Simulation summary

r2SCAN predicts that Pr2O2Se [P-3m1] (at 300 K) has a phonon frequency below which 50% of the heat is carried of 77 1/cm and a phonon frequency below which 90% of the heat is carried of 126 1/cm.

r2SCAN gives ordered Mg₀.₅Cd₀.₅SiP₂ [#82] (300 K) a phonon frequency below which 50% of the heat is carried of 41 1/cm and a phonon frequency below which 90% of the heat is carried of 157 1/cm.

r2SCAN+U gives MnNi₃Mg₃O₈ [#166] (300 K) a phonon frequency below which 50% of the heat is carried of 93 1/cm and a phonon frequency below which 90% of the heat is carried of 246 1/cm.

r2SCAN+U predicts that MnNiTeO₆ [#102] (300 K) has a phonon frequency below which 50% of the heat is carried of 93 1/cm and a phonon frequency below which 90% of the heat is carried of 179 1/cm.

r2SCAN+U predicts that Mn₃MgO₇ [#148] (300 K) has a phonon frequency below which 50% of the heat is carried of 89 1/cm and a phonon frequency below which 90% of the heat is carried of 170 1/cm.

r2SCAN gives PtS₂ [#227] (300 K) a phonon frequency below which 50% of the heat is carried of 50 1/cm and a phonon frequency below which 90% of the heat is carried of 112 1/cm.

r2SCAN gives KPtIO6 [P312] (at 300 K) a phonon frequency below which 50% of the heat is carried of 70 1/cm and a phonon frequency below which 90% of the heat is carried of 203 1/cm.

r2SCAN gives Ca10(PO4)6Se [P-3] (at 300 K) a phonon frequency below which 50% of the heat is carried of 69 1/cm and a phonon frequency below which 90% of the heat is carried of 235 1/cm.

r2SCAN predicts that VRh₃S₄ [#215] (300 K) has a phonon frequency below which 50% of the heat is carried of 33 1/cm and a phonon frequency below which 90% of the heat is carried of 128 1/cm.

r2SCAN gives half-Heusler IrTiSb (300 K) a phonon frequency below which 50% of the heat is carried of 68 1/cm and a phonon frequency below which 90% of the heat is carried of 132 1/cm.

r2SCAN+rVV10 gives YLaSe₃ [#62] (600 K) a phonon frequency below which 50% of the heat is carried of 53 1/cm and a phonon frequency below which 90% of the heat is carried of 126 1/cm.

r2SCAN+rVV10 gives BaCuCrTe3 [P21/m] (at 600 K) a phonon frequency below which 50% of the heat is carried of 31 1/cm and a phonon frequency below which 90% of the heat is carried of 83 1/cm.